Calculated properties

compound & space group & system & theory & result \\
\hline
Sc$_2$KRbS$_4$ & P$\bar{6}$m2 & Ca substituting for Sc ($\mathrm{Ca_{Sc}}$), 1 in 8 & HSE & calculated widest band gap in the vicinity of the Fermi level 2.825 eV; calculated occupied-unoccupied gap 0.000 eV \\
MgGa2 & P63/mmc & (0001) surface, 3.4 Å film & PET-OMAD-S (machine-learned potential) & γ$_{surf}$ 1.4 J/m2 \\